* Pb2Cd4Se3Te3 [#8], at 4.5 GPa: GW (G0W0 from r²SCAN) calculated direct band gap 1.631 eV
* B6P5As [#8], +1.12% shear strain between [001] and [010]: GW (G0W0 from HSE06) calculated direct band gap 2.214 eV